Calculated properties

1. Ga2SnVO4 (#12): r²SCAN+U+rVV10 net moment 0.00 μB/atom